{"compound": "orthorhombic ordered ZrGe0.5Si0.5S4", "space_group": "Pmmm", "method": "MACE-MPA-0 (machine-learned potential)", "formation energy [eV/atom]": -0.7}